We ran r²SCAN+D3(BJ) on N₂SeS₂O₂ (C2/c) (at 1.5 GPa) and found that its lowest optical phonon at the zone centre (negative if imaginary) is 30.96 cm⁻¹.

When Cs3TlF4 (R3m) (+2% biaxial strain in the (0001) plane, other dimensions held) is calculated with DFT-r2SCAN, the lowest optical phonon at the zone centre (negative if imaginary) is 35.27 cm⁻¹.

When diiron silicide (P-3m1) is calculated with SevenNet-l3i5 (machine-learned potential), the lowest optical phonon at the zone centre (negative if imaginary) is 153.8 cm⁻¹.

When CaCdCu4O6 (Pmm2) (+3% biaxial strain in the (100) plane) is calculated with DFT-r2SCAN, the lowest optical phonon at the zone centre (negative if imaginary) is 70.89 cm⁻¹.

When KBe₄As₃ (P4/mmm) is calculated with DFT-PBEsol, the lowest optical phonon at the zone centre (negative if imaginary) is 74.28 cm⁻¹.

When HfAuIn (F-43m) is calculated with PET-OMat-S (machine-learned potential), the lowest optical phonon at the zone centre (negative if imaginary) is 133.0 cm⁻¹.

We ran HSE06+D3 on HOF (P2₁2₁2₁) and found that its lowest optical phonon at the zone centre (negative if imaginary) is 63.64 cm⁻¹.

When Nb2Pt (I4/mcm) is calculated with DFT-HSE06, the lowest optical phonon at the zone centre (negative if imaginary) is 99.18 cm⁻¹.

We ran PET-OMat-S+D3(BJ) (machine-learned potential) on Sn₂PtS₃Se₃ (P3m1) (+2.4% [0001] uniaxial strain) and found that its lowest optical phonon at the zone centre (negative if imaginary) is 19.54 cm⁻¹.

We ran DFT-HSE06 on ordered Cd₀.₈Hg₀.₂Se₀.₂Te₀.₈ (I-4) (+1.2% [110] uniaxial strain) and found that its lowest optical phonon at the zone centre (negative if imaginary) is 34.96 cm⁻¹.

When MgNbVO₂F₈ (Cm) (+2.4% [100] uniaxial strain) is calculated with r²SCAN+D3(BJ), the lowest optical phonon at the zone centre (negative if imaginary) is 44.58 cm⁻¹.

When AgAuS₂ (C2/m) (+2% [100] uniaxial strain) is calculated with HSE06+D3(BJ), the lowest optical phonon at the zone centre (negative if imaginary) is 38.21 cm⁻¹.